Calculations on a sheet of TiVSnS6 (+2% biaxial strain in its plane) with PET-OMat-S (machine-learned potential) yield an energy relative to the unstrained structure of 6.494 meV per atom and a mean normal membrane stress (tension positive) of 1.405 N/m. Calculations on CHfSiO6 (space group P1, triclinic) (+3% biaxial strain in the (100) plane) with DFT-PBEsol yield an energy relative to the unstrained structure of 14.89 meV per atom and a mean biaxial stress (tension positive) of 6.591 GPa. With PET-OMat-S (machine-learned potential), we obtain for LiPdGaF6 (space group P-31c, trigonal) (+2% biaxial strain in the (0001) plane) an energy relative to the unstrained structure of 2.987 meV per atom and a mean biaxial stress (tension positive) of 1.979 GPa. Calculations on Li3Ga (space group Fm-3m, cubic) (+1% uniaxial strain along [111]) with MACE-MPA-0 (machine-learned potential) yield an energy relative to the unstrained structure of 0.283 meV per atom and a uniaxial normal stress (compression negative) of 0.550 GPa. With MACE-MPA-0+D3(BJ) (machine-learned potential), we obtain for Ba2SrTi3O9 (space group Cm, monoclinic) (+0.5% biaxial strain in the (001) plane) an energy relative to the unstrained structure of 0.613 meV per atom and a mean biaxial stress (tension positive) of 1.496 GPa. Calculations on Sc2AlN3 (space group P-3m1, trigonal) (+1% uniaxial strain along [1-100]) with DFT-PBEsol yield an energy relative to the unstrained structure of 1.148 meV per atom and a uniaxial normal stress (compression negative) of 3.740 GPa. With DFT-PBEsol, we obtain for Mg3PAs (space group Cmme, orthorhombic) (-2% biaxial strain in the (100) plane) an energy relative to the unstrained structure of 7.027 meV per atom and a mean biaxial stress (tension positive) of -2.554 GPa. Calculations on In4Ga2P3As3 (space group Cm) (-2.25% uniaxial strain along [001], other dimensions held) with MACE-MPA-0 (machine-learned potential) yield an energy relative to the unstrained structure of 4.478 meV per atom and a uniaxial normal stress (compression negative) of -2.485 GPa.